Computed values

O vacancy with 2 added H atoms near the amorphous HfO2/amorphous InGaZn4O7 interface, 1.0 Å into the amorphous HfO2 from interface 1
functional: hybrid DFT (HSE06)
remark: one site in one model; this method missed its lab check
A_iso(67Zn) of the atom with the highest spin population, q = +1: 308.1 MHz